According to HSE06, Cd2 Pb4 S3 Se3 (P1, #1) has a calculated energy gap of 1.53 eV. According to HSE06, Fe7Pd9 (I4/mmm) (remark: not the ground state) has a calculated energy gap of 0.00 eV. At the LDA level, Co7 Ni3 (C2/m, #12) shows a calculated energy gap of 0.00 eV. At the HSE06 level, TiRuNi3Al3 (Amm2) (-1.6% uniaxial strain along [100]) shows a calculated energy gap of 0.00 eV.